When the (11-20) face of NaBiS2 (R-3m) (8.1 Å film) is calculated with r²SCAN, the ionization energy is 4.93 eV.